We ran vdW-DF2 on the (100) facet of monoclinic Co2Ir3Ru2 [C2/m, no. 12] (4.3 Å thin film) and found that its vacuum work function is 4.71 eV.
We ran vdW-DF-cx on a (100)-oriented slab of Pt5Ti (roughly 10 angstroms thick) and found that its vacuum work function is 4.95 eV.